First-principles data

PET-OMat-S (machine-learned potential) gives PtNi2Ge4 [R-3m] (-2.4% biaxial strain in the (0001) plane) an energy relative to the unstrained cell of 14.63 meV/atom and a mean in-plane stress, positive in tension of -6.282 GPa.